Calculated properties

w-AlN:La with La at 16.7% of cation sites, (0001) film, biaxial strain ε = -3%, one Al40La8N48 quasirandom cell, no domain walls / r²SCAN (remark: the same calculation in r2SCAN+rVV10 missed its lab check) / d33,f (clamped film, out-of-plane) 1.98 pm/V